Simulation summary

1. MgRhZn6 (#191): r2SCAN meta-GGA ħω_p (intraband, unscreened) 5.03 eV, smallest principal value of unscreened ħω_p 4.81 eV, lowest plasmon excitation energy 13.45 eV, −ε′/ε″ (633 nm) 0.22, solar absorptance α_s (opaque) 35 %, visible light transmittance of a 10 nm film 16 %
2. Li4Ga (#166): r2SCAN meta-GGA ħω_p (intraband, unscreened) 4.92 eV, smallest principal value of unscreened ħω_p 3.37 eV, lowest plasmon excitation energy 10.83 eV, −ε′/ε″ (633 nm) 2.1, solar absorptance α_s (opaque) 29 %, visible light transmittance of a 10 nm film 56 %
3. Sr2Ag3Sn (Pmc21): r2SCAN meta-GGA ħω_p (intraband, unscreened) 2.76 eV, smallest principal value of unscreened ħω_p 2.05 eV, lowest plasmon excitation energy 8.97 eV, −ε′/ε″ (633 nm) 0.20, solar absorptance α_s (opaque) 43 %, visible light transmittance of a 10 nm film 28 %
4. La2Pd3Si (#25): r2SCAN meta-GGA ħω_p (intraband, unscreened) 3.32 eV, smallest principal value of unscreened ħω_p 3.16 eV, lowest plasmon excitation energy 11.14 eV, −ε′/ε″ (633 nm) 0.31, solar absorptance α_s (opaque) 44 %, visible light transmittance of a 10 nm film 34 %
5. La2PdPt (#11): r2SCAN meta-GGA ħω_p (intraband, unscreened) 4.62 eV, smallest principal value of unscreened ħω_p 4.03 eV, lowest plasmon excitation energy 10.96 eV, solar absorptance α_s (opaque) 46 %, visible light transmittance of a 10 nm film 34 %, hyperbolic bandwidth 0.00 eV
6. K3PtP2 (#15): r2SCAN+rVV10 ħω_p (intraband, unscreened) 2.25 eV, smallest principal value of unscreened ħω_p 0.34 eV, lowest plasmon excitation energy 1.15 eV, optical transparency window width ΔE above the plasmon 0.00 eV, solar absorptance α_s (opaque) 74 %, visible light transmittance of a 10 nm film 62 %
7. HfZr12Bi3 (#47): r2SCAN meta-GGA ħω_p (intraband, unscreened) 2.47 eV, smallest principal value of unscreened ħω_p 1.84 eV, lowest plasmon excitation energy 16.84 eV, −ε′/ε″ (633 nm) 0.14, solar absorptance α_s (opaque) 39 %, visible light transmittance of a 10 nm film 22 %
8. Mg4PdAu5 (#12): r2SCAN meta-GGA ħω_p (intraband, unscreened) 6.69 eV, smallest principal value of unscreened ħω_p 5.93 eV, −ε′/ε″ (633 nm) 1.5, solar absorptance α_s (opaque) 20 %, visible light transmittance of a 10 nm film 31 %, hyperbolic bandwidth 0.00 eV